Calculations on double perovskite strontium nickel molybdate (space group I4/m) with r2SCAN+U yield a shear modulus of 61 GPa and a Young's modulus of 160 GPa.
Calculations on indium monotelluride-II with r2SCAN meta-GGA yield a shear modulus of 15 GPa and a Young's modulus of 41 GPa.
With r2SCAN meta-GGA, we obtain for Sn$_{2}$Mn$_{3}$Ge (space group P6/mmm) a shear modulus of 64 GPa and a Young's modulus of 157 GPa.
With r2SCAN+U, we obtain for Mn$_{2}$BaO$_{4}$ (space group Pbcm) a shear modulus of 52 GPa and a Young's modulus of 130 GPa.
Calculations on Mo2CdC (space group P63/mmc) with r2SCAN meta-GGA yield a shear modulus of 90 GPa and a Young's modulus of 231 GPa.
With r2SCAN meta-GGA, we obtain for Ta3Nb2 (space group I4/mmm) a shear modulus of 49 GPa and a Young's modulus of 136 GPa.
With r2SCAN meta-GGA, we obtain for TiCeGe (space group I4/mmm) a shear modulus of 48 GPa and a Young's modulus of 119 GPa.
With r2SCAN meta-GGA, we obtain for V$_{2}$NbS (space group I$\bar{4}$2m) a shear modulus of 97 GPa and a Young's modulus of 251 GPa.
Calculations on HgBaO$_{2}$ (space group R$\bar{3}$m) with r2SCAN meta-GGA yield a shear modulus of 11 GPa and a Young's modulus of 30 GPa.
Calculations on BaSrZrSnO6 (space group F-43m) with r2SCAN meta-GGA yield a shear modulus of 99 GPa and a Young's modulus of 247 GPa.
As measured, LiNbO3 (R3c) has a shear modulus of 68 GPa and a Young's modulus of 170 GPa. With r2SCAN meta-GGA, we obtain for ferroelectric lithium niobate a shear modulus of 67 GPa and a Young's modulus of 169 GPa.
Calculations on Cu$_{2}$NaTe$_{2}$ (space group P$\bar{3}$m1) with r2SCAN+rVV10 yield a shear modulus of 12 GPa and a Young's modulus of 33 GPa.
With r2SCAN meta-GGA, we obtain for Zr3SnO (space group Cmcm) a shear modulus of 54 GPa and a Young's modulus of 144 GPa.
Calculations on In$_{6}$Ni$_{4}$Y (space group P$\bar{6}$m2) with r2SCAN meta-GGA yield a shear modulus of 33 GPa and a Young's modulus of 89 GPa.
With r2SCAN meta-GGA, we obtain for Pd$_{19}$Mn (space group P4/mmm) a shear modulus of 57 GPa and a Young's modulus of 156 GPa.
Calculations on MgLu$_{2}$S$_{4}$ thiospinel with r2SCAN meta-GGA yield a shear modulus of 29 GPa and a Young's modulus of 76 GPa.
With r2SCAN meta-GGA, we obtain for Zn$_{2}$Ba$_{2}$As$_{3}$ (space group C2/m) a shear modulus of 32 GPa and a Young's modulus of 78 GPa.
Measurements on Al2O3 (phase not stated) find a shear modulus of 160 GPa (298 K). Measurements on Al2O3 (α, R-3c) find a Young's modulus of 390 GPa (ceramic). Calculations on θ-alumina with r2SCAN+rVV10 yield a shear modulus of 114 GPa and a Young's modulus of 288 GPa.
With r2SCAN meta-GGA, we obtain for Zr$_{4}$MgN$_{5}$ (space group C2/m) a shear modulus of 165 GPa and a Young's modulus of 403 GPa.
With r2SCAN meta-GGA, we obtain for Sr4CdO5 (space group I4/m) a shear modulus of 55 GPa and a Young's modulus of 139 GPa.
With r2SCAN meta-GGA, we obtain for Zr$_{4}$BN$_{2}$ (space group Cmcm) a shear modulus of 118 GPa and a Young's modulus of 296 GPa.
Calculations on Re$_{2}$NbTi (space group Fm$\bar{3}$m) with r2SCAN meta-GGA yield a shear modulus of 119 GPa and a Young's modulus of 309 GPa.
Calculations on BaMo$_{4}$O$_{16}$P$_{2}$ (space group I$\bar{4}$2m) with r2SCAN+U yield a shear modulus of 37 GPa and a Young's modulus of 93 GPa.
Calculations on VYO$_{3}$ (space group Pnma) with r2SCAN+rVV10 yield a shear modulus of 93 GPa and a Young's modulus of 242 GPa.
With r2SCAN meta-GGA, we obtain for InLa$_{3}$Te$_{6}$ (space group Pnnm) a shear modulus of 23 GPa and a Young's modulus of 60 GPa.
Calculations on UY$_{6}$O$_{12}$ (space group R$\bar{3}$) with r2SCAN meta-GGA yield a shear modulus of 63 GPa and a Young's modulus of 165 GPa.
Calculations on Nd$_{3}$AlGe$_{3}$ (space group Imm2) with r2SCAN meta-GGA yield a shear modulus of 54 GPa and a Young's modulus of 132 GPa.
Calculations on Zr3Mn2Ga6 (space group Pmmn) with r2SCAN meta-GGA yield a shear modulus of 73 GPa and a Young's modulus of 177 GPa.
Calculations on Li$_{2}$TeCl$_{6}$ (space group P$\bar{3}$1m) with r2SCAN+rVV10 yield a shear modulus of 10 GPa and a Young's modulus of 25 GPa.
Calculations on Zn$_{4}$Se$_{3}$S (space group Pmn2$_{1}$) with r2SCAN+rVV10 yield a shear modulus of 30 GPa and a Young's modulus of 80 GPa.
Calculations on NaPTeO$_{5}$ (space group P$\bar{1}$) with r2SCAN meta-GGA yield a shear modulus of 26 GPa and a Young's modulus of 64 GPa.
Calculations on MnMgAg$_{2}$O$_{4}$ (space group P2/m) with r2SCAN meta-GGA yield a shear modulus of 48 GPa and a Young's modulus of 130 GPa.